1. V_O defect in amorphous In-Ga-Zn oxide, In/Ga/Zn = 2/1/1, mean value over the sites: HSE06 (relaxed in HSE06) (remark: a learned potential made the glass; probably too shallow; leaves out levels buried in the valence band, so may be too shallow; some of its traps are shallow in r2SCAN, and may ionise in a larger cell) occupied KS defect level relative to the CBM, charge state 0 -1.34 eV
2. an O vacancy holding one H in amorphous Ga-Zn oxide (Ga:Zn = 2:1), mean over sites: DD-PBE0 (remark: a learned potential made the glass; not checked against measurements; leaves out levels buried in the valence band, so may be too shallow; some of its traps are shallow in r2SCAN, and may ionise in a larger cell) occupied KS defect level relative to the CBM, charge state -1 -2.92 eV
3. substitutional H on an O site in amorphous gallium zinc oxide (Ga/Zn = 5/1), mean value over the sites: HSE (remark: a learned potential made the glass; not checked against measurements; leaves out levels buried in the valence band, so may be too shallow) occupied KS defect level relative to the CBM, charge state -1 -1.94 eV
4. V_O defect in amorphous In-Ga-Zn oxide, In/Ga/Zn = 5/1/6, mean value over the sites: DD-PBE0 (remark: a learned potential made the glass; may be too deep; leaves out levels buried in the valence band, so may be too shallow; some of its traps are shallow in r2SCAN, and may ionise in a larger cell) occupied KS defect level relative to the CBM, charge state 0 -1.68 eV
5. hydrogen interstitial defect in amorphous In-Ga-Zn oxide of metal composition In:Ga:Zn = 1:1:2, mean value over the sites: HSE (remark: a learned potential made the glass; not checked against measurements; leaves out levels buried in the valence band, so may be too shallow; some of its traps are shallow in r2SCAN, and may ionise in a larger cell) filled Kohn-Sham defect level relative to the conduction band minimum (charge -1, as a hydroxyl beside two trapped electrons) -0.79 eV
6. interstitial H in amorphous In-Ga-O with an In/Ga atomic ratio of 2/1, mean value over the sites: r²SCAN (remark: a learned potential made the glass; not checked against measurements; leaves out levels buried in the valence band, so may be too shallow; some of its traps are shallow in r2SCAN, and may ionise in a larger cell) filled Kohn-Sham defect level relative to the conduction band minimum (charge -1, as a hydroxyl beside two trapped electrons) -0.28 eV
7. hydrogen interstitial in low-density a-InGaZnO$_4$ with a density of 4.75 g cm⁻³, mean value over the sites: HSE (remark: a learned potential made the glass; not checked against measurements; leaves out levels buried in the valence band, so may be too shallow; some of its traps are shallow in r2SCAN, and may ionise in a larger cell) filled Kohn-Sham defect level relative to the conduction band minimum (charge -1, as a hydroxyl beside two trapped electrons) -0.93 eV
8. an O vacancy holding one H in amorphous Ga2O3, mean over sites: HISS (remark: a learned potential made the glass; not checked against measurements; leaves out levels buried in the valence band, so may be too shallow) occupied KS defect level relative to the CBM, charge state -1 -2.68 eV
9. interstitial H in amorphous In-Ga-Zn oxide (In:Ga:Zn = 4:2:3), mean over sites: HISS (remark: a learned potential made the glass; not checked against measurements; leaves out levels buried in the valence band, so may be too shallow; some of its traps are shallow in r2SCAN, and may ionise in a larger cell) filled Kohn-Sham defect level relative to the conduction band minimum (charge -1, as a hydroxyl beside two trapped electrons) -1.15 eV